Computed values

Formula & Symmetry & Case & Functional & Remark & Result \\
\hline
WSe2 & - & P substituting for Se in a sheet, under +1% of biaxial strain in its plane, 1 in 24 & PBE & doubtful & net spin moment of the cell 0.427 μB; largest spin moment on one atom 0.029 μB \\
trigonal ordered Cd$_{0.5}$Zn$_{0.5}$S$_{0.5}$Se$_{0.5}$(11$\bar{2}$0) surface & P3m1 & 4.0 Å film & PBEsol & - & mean distance to the nearest neighbour 2.331 Å; distance between the film's outermost nuclei 2.432 Å; shortest distance between two atoms 2.252 Å \\
Sr3LaSi8 & R32 & As substituting for Si (site 1 of 2), 1 in 16 & r²SCAN & - & density of states within about 0.4 eV of the Fermi level 0.318 states/eV per atom \\
orthorhombic ordered CrAs$_{0.5}$Sb$_{0.5}$(100) surface & Pmn2$_1$ & 7.3 Å film & PBEsol & - & work function 4.59 eV \\
cubic ordered In$_{0.75}$Ga$_{0.25}$Sb & P$\bar{4}$3m & - & r²SCAN & - & formation energy -0.23 eV per atom \\
trigonal ordered Sn$_{0.25}$Si$_{0.75}$ & P3m1 & - & r²SCAN & - & formation energy 0.16 eV per atom \\
tetragonal HfSiSe (hafnium silicon selenide) & P4/nmm & (100) facet, 5.3 Å film & PBEsol & doubtful: it includes the strain energy of another functional's geometry & surface energy 2.01 J/m² \\
tetragonal Cs$_2$AgBiI$_5$Br & I4mm & - & PBEsol & - & density 5.221 g/cm³; mean distance to the nearest neighbour 3.131 Å; lattice constant a 8.432 Å; lattice constant c 11.60 Å; mean distance from Br to its 2 nearest neighbours 2.816 Å; mean distance from I to its 2 nearest neighbours 2.983 Å \\
WP & I41md & (110) surface, 6.8 Å film & PBEsol & - & surface energy 2.14 J/m² \\
rhombohedral YSc$_2$In$_2$N$_5$ & R3m & Zr$_\text{Y}$, 1 in 4 & revPBE & doubtful: it includes the strain energy of another functional's geometry & substitution energy 0.10 eV \\
spinel zinc gallium oxide & Fd$\bar{3}$m & - & MACE-MPA-0+D3(BJ) (machine-learned potential) & - & volume 10.6 Å³ per atom \\
Sc2PBr3 & P4/mmm & Te substituting for P, 1 in 4 & PBEsol & doubtful: it includes the strain energy of another functional's geometry & substitution energy -1.05 eV \\
tetragonal ordered Sn$_{0.5}$Si$_{0.5}$C & P$\bar{4}$m2 & - & PBEsol & - & calculated widest gap near the Fermi level 1.043 eV; calculated gap between filled and empty levels 1.043 eV \\
MoAlB MAB phase & - & V$_\text{Mo}$ (q = 0), 30-atom cell, from the pure elements & r²SCAN & - & formation energy 2.84 eV \\
orthorhombic AgAuO & Cmme & V$_\text{Ag}$ (q = 0), 24-atom cell & PBEsol & - & mean outward shift of the defect site's first shell of neighbours -0.388 Å; largest shift of a host atom 0.393 Å \\
monoclinic GeSi$_2$N$_4$ & P2$_1$/m & - & r²SCAN+D3(BJ) & - & calculated band gap 4.15 eV \\